First-principles data

Compound; Space group; observed; Functional; E_f [eV per atom]
Sr23SiO24; Cm, monoclinic; -; r2SCAN meta-GGA; -2.90
MnIn17Ga18As35Se; Pm, monoclinic; -; r²SCAN+rVV10; -0.39
Dy31SbO48; R3, rhombohedral; -; r2SCAN meta-GGA; -3.82
LiCaAlN2; P2_1/c, monoclinic; -; r2SCAN meta-GGA; -1.23
ZrTi3O8; C222, orthorhombic; -; r2SCAN meta-GGA; -3.40
ScTa3C4; R-3m; -; GGA-PBEsol; -0.73
Lu2NiAl; Fm-3m, cubic; -; r2SCAN meta-GGA; -0.36
2H-SiC; P63mc; SiC (β, cubic, F-43m): formation enthalpy = -65.3 kJ/mol (298 K); r2SCAN meta-GGA; -0.29
Sc8Ru7Te2; Pma2; -; r2SCAN meta-GGA; -0.61
Hf2Ta6N9; P-6m2; -; r2SCAN meta-GGA; -1.21
pyrochlore Y2Ge2O7; Fd-3m; -; r2SCAN meta-GGA; -2.85
NaCaGeTeSe2; C2/m, monoclinic; -; r²SCAN+rVV10; -1.18
Y3ThPa3Ge2Si11; Pm, monoclinic; -; r2SCAN meta-GGA; -0.60
UReB4; Cmmm, orthorhombic; -; r2SCAN meta-GGA; -0.58
Cs3Bi2Ta3O12; C2/m, monoclinic; -; r2SCAN meta-GGA; -2.42
Ca9YCu8O16Cl4; Cmmm; -; r²SCAN+rVV10; -2.24